Q: What does r2SCAN+DMFT at 600 K with a fixed double counting give for GdCo3Ga2 (P6/mmm)?
A: The relative change in resistivity for a tenfold reduction in the assumed scattering rate is 64 %.

Q: What does r2SCAN+DMFT at 600 K with J = 0.85 eV and a fixed double counting give for Mn6RuRh (P4/mmm) (j: 0.85, double counting: fixed, bands: r2scan, kelvin: 600)?
A: The relative change in resistivity for a tenfold reduction in the assumed scattering rate is 4 %, the DMFT-calculated S²/ρ in the PM phase at 600 K is 0.1 μW/(cm K²) and the electronic contribution to the thermal conductivity of the paramagnetic phase at 600 K (DMFT) is 11.9 W/mK.

Task: estimate the r2SCAN+DMFT at 600 K with a fixed double counting result for 12R-Ba4O12Ru3Zr (double counting: fixed, bands: r2scan, kelvin: 600).
Answer: relative change in resistivity for a tenfold reduction in the assumed scattering rate 12 %, DMFT-calculated S²/ρ in the PM phase at 600 K 0.2 μW/(cm K²) and electronic contribution to the thermal conductivity of the paramagnetic phase at 600 K (DMFT) 1.1 W/mK

Q: What does r2SCAN+DMFT at 600 K with a fixed double counting give for Fe8TbV4 (I4/mmm, No. 139)?
A: The relative change in resistivity for a tenfold reduction in the assumed scattering rate is 18 %, the DMFT-calculated S²/ρ in the PM phase at 600 K is 0.0 μW/(cm K²) and the electronic contribution to the thermal conductivity of the paramagnetic phase at 600 K (DMFT) is 14.4 W/mK.

Q: What does r2SCAN+DMFT at 600 K with a fixed double counting give for FeNi6Zr2 (C2/m, No. 12) (double counting: fixed, bands: r2scan, kelvin: 600)?
A: The relative change in resistivity for a tenfold reduction in the assumed scattering rate is 31 % and the electronic contribution to the thermal conductivity of the paramagnetic phase at 600 K (DMFT) is 17.5 W/mK.

Q: What does r2SCAN+DMFT at 600 K with a fixed double counting give for O6RuSb2 (P4_2/mnm, No. 136) (double counting: fixed, bands: r2scan, kelvin: 600)?
A: The relative change in resistivity for a tenfold reduction in the assumed scattering rate is 88 %.

Task: estimate the r2SCAN+DMFT at 600 K with J = 0.3 eV and a fixed double counting result for CFe3Ga (R-3m, No. 166) (j: 0.3, double counting: fixed, bands: r2scan, kelvin: 600).
Answer: relative change in resistivity for a tenfold reduction in the assumed scattering rate 63 %

Task: estimate the r2SCAN+DMFT at 600 K with a fixed double counting result for Mn3Sn2 (Pnma, No. 62).
Answer: relative change in resistivity for a tenfold reduction in the assumed scattering rate 1 %, DMFT-calculated S²/ρ in the PM phase at 600 K 0.1 μW/(cm K²) and DMFT electronic thermal conductivity κe at 600 K 6.48 W/mK

Q: What does r2SCAN+DMFT at 600 K give for 6H-BaO3Ru?
A: The relative change in resistivity for a tenfold reduction in the assumed scattering rate is 21 % and the electronic contribution to the thermal conductivity of the paramagnetic phase at 600 K (DMFT) is 4.3 W/mK.

Task: estimate the PBEsol+DMFT at 600 K with U = 6.9 eV and a fixed double counting result for Co8CuHf3 (R3m, No. 160) (u: 6.9, double counting: fixed, bands: pbesol, kelvin: 600).
Answer: relative change in resistivity for a tenfold reduction in the assumed scattering rate 54 %

Q: What does r2SCAN+DMFT at 600 K with a fixed double counting give for CoFe4Sn (P4/mmm, No. 123)?
A: The relative change in resistivity for a tenfold reduction in the assumed scattering rate is 6 %, the DMFT-calculated S²/ρ in the PM phase at 600 K is 0.0 μW/(cm K²) and the electronic contribution to the thermal conductivity of the paramagnetic phase at 600 K (DMFT) is 12.0 W/mK.

Task: estimate the r2SCAN+DMFT at 600 K with a fixed double counting result for orthorhombic Fe3B (Pnma).
Answer: relative change in resistivity for a tenfold reduction in the assumed scattering rate 6 % and electronic contribution to the thermal conductivity of the paramagnetic phase at 600 K (DMFT) 14.6 W/mK

Q: What does r2SCAN+DMFT at 600 K give for CuRuO4 (Cmmm) (double counting: following, bands: r2scan, kelvin: 600)?
A: The relative change in resistivity for a tenfold reduction in the assumed scattering rate is 82 %.

Q: What does r2SCAN+DMFT at 600 K with a fixed double counting give for MnCo2Ni8 (C2/m)?
A: The relative change in resistivity for a tenfold reduction in the assumed scattering rate is 20 %, the DMFT-calculated S²/ρ in the PM phase at 600 K is 0.1 μW/(cm K²) and the electronic contribution to the thermal conductivity of the paramagnetic phase at 600 K (DMFT) is 31.4 W/mK.

Q: What does r2SCAN+DMFT at 600 K give for BiCo2O6 (P-31m, No. 162)?
A: The relative change in resistivity for a tenfold reduction in the assumed scattering rate is 63 %.

Task: estimate the r2SCAN+DMFT at 600 K with a fixed double counting result for ThMn6Ga2Sn4 (P6/mmm).
Answer: relative change in resistivity for a tenfold reduction in the assumed scattering rate 1 %, DMFT-calculated S²/ρ in the PM phase at 600 K 0.0 μW/(cm K²) and electronic contribution to the thermal conductivity of the paramagnetic phase at 600 K (DMFT) 7.1 W/mK

Q: What does r2SCAN+DMFT at 600 K with a fixed double counting give for Fe2Ga (Pnma)?
A: The relative change in resistivity for a tenfold reduction in the assumed scattering rate is 4 %, the DMFT-calculated S²/ρ in the PM phase at 600 K is 0.1 μW/(cm K²) and the DMFT electronic thermal conductivity κe at 600 K is 10.9 W/mK.

Q: What does r2SCAN+DMFT at 600 K with a fixed double counting give for awaruite (FeNi3)?
A: The relative change in resistivity for a tenfold reduction in the assumed scattering rate is 20 % and the electronic contribution to the thermal conductivity of the paramagnetic phase at 600 K (DMFT) is 18.6 W/mK.

Q: What does r2SCAN+DMFT at 600 K with a fixed double counting give for Co5Ru3 (Cmmm)?
A: The relative change in resistivity for a tenfold reduction in the assumed scattering rate is 62 %.

Q: What does r2SCAN+DMFT at 600 K with no U on the anions give for CsO6W2 (Fd-3m, No. 227) (double counting: following, bands: r2scan, kelvin: 600)?
A: The relative change in resistivity for a tenfold reduction in the assumed scattering rate is 39 % and the electronic contribution to the thermal conductivity of the paramagnetic phase at 600 K (DMFT) is 2.8 W/mK.

Q: What does r2SCAN+DMFT at 600 K with a fixed double counting give for YMn6Sn4Ge2 (P6/mmm)?
A: The relative change in resistivity for a tenfold reduction in the assumed scattering rate is 1 %, the DMFT-calculated S²/ρ in the PM phase at 600 K is 0.1 μW/(cm K²) and the DMFT electronic thermal conductivity κe at 600 K is 6.36 W/mK.

Task: estimate the r2SCAN+DMFT at 600 K with a fixed double counting result for Fe5Pt3 (Cmmm, No. 65).
Answer: relative change in resistivity for a tenfold reduction in the assumed scattering rate 5 %, DMFT-calculated S²/ρ in the PM phase at 600 K 0.7 μW/(cm K²) and electronic contribution to the thermal conductivity of the paramagnetic phase at 600 K (DMFT) 17.0 W/mK

Q: What does r2SCAN+DMFT at 600 K with a fixed double counting give for CoRu (Pmma)?
A: The relative change in resistivity for a tenfold reduction in the assumed scattering rate is 73 %.

Q: What does r2SCAN+DMFT at 600 K with J = 0.1 eV and a fixed double counting give for Co2FeSc (Fm-3m, No. 225) (j: 0.1, double counting: fixed, bands: r2scan, kelvin: 600)?
A: The relative change in resistivity for a tenfold reduction in the assumed scattering rate is 39 % and the electronic contribution to the thermal conductivity of the paramagnetic phase at 600 K (DMFT) is 14.3 W/mK.

Q: What does r2SCAN+DMFT at 600 K with a fixed double counting give for Co7Ni6 (R-3m)?
A: The relative change in resistivity for a tenfold reduction in the assumed scattering rate is 19 % and the electronic contribution to the thermal conductivity of the paramagnetic phase at 600 K (DMFT) is 26.7 W/mK.

Task: estimate the r2SCAN+DMFT at 600 K with a fixed double counting result for hexagonal Co2Ge (double counting: fixed, bands: r2scan, kelvin: 600).
Answer: relative change in resistivity for a tenfold reduction in the assumed scattering rate 66 %

Q: What does r2SCAN+DMFT at 600 K with J = 0.85 eV and a fixed double counting give for Ge2Mn6SmSn4 (P6/mmm, No. 191) (j: 0.85, double counting: fixed, bands: r2scan, kelvin: 600)?
A: The relative change in resistivity for a tenfold reduction in the assumed scattering rate is 1 %, the DMFT-calculated S²/ρ in the PM phase at 600 K is 0.0 μW/(cm K²) and the electronic contribution to the thermal conductivity of the paramagnetic phase at 600 K (DMFT) is 6.9 W/mK.

Q: What does r2SCAN+DMFT at 600 K with J = 0.2 eV and a fixed double counting give for AlCo2V (Fm-3m, No. 225) (j: 0.2, double counting: fixed, bands: r2scan, kelvin: 600)?
A: The relative change in resistivity for a tenfold reduction in the assumed scattering rate is 65 %.

Q: What does r2SCAN+DMFT at 600 K with J = 1 eV and a fixed double counting give for Fe8Ga (I4/mmm, No. 139) (j: 1.0, double counting: fixed, bands: r2scan, kelvin: 600)?
A: The relative change in resistivity for a tenfold reduction in the assumed scattering rate is 3 %, the DMFT-calculated S²/ρ in the PM phase at 600 K is 0.1 μW/(cm K²) and the electronic contribution to the thermal conductivity of the paramagnetic phase at 600 K (DMFT) is 11.9 W/mK.

Q: What does r2SCAN+DMFT at 600 K with a fixed double counting give for As3FeMn3Rh2 (Amm2, No. 38)?
A: The relative change in resistivity for a tenfold reduction in the assumed scattering rate is 2 %, the DMFT-calculated S²/ρ in the PM phase at 600 K is 0.4 μW/(cm K²) and the DMFT electronic thermal conductivity κe at 600 K is 6.66 W/mK.

Q: What does r2SCAN+DMFT at 600 K with a fixed double counting give for Co4FeGa2V (R-3m, No. 166)?
A: The relative change in resistivity for a tenfold reduction in the assumed scattering rate is 15 %, the DMFT-calculated S²/ρ in the PM phase at 600 K is 3.3 μW/(cm K²) and the electronic contribution to the thermal conductivity of the paramagnetic phase at 600 K (DMFT) is 7.5 W/mK.